Calculated properties

gas-phase reaction NiF2 + SiH4 → NiHF + SiH3F by ωB97M(2)//PBE0-D3(BJ) (remark: not checked against measurements; oxidative addition wasn't searched) => enthalpy of activation at 298 K (one step, relative to separated reactants) 6.2 kJ/mol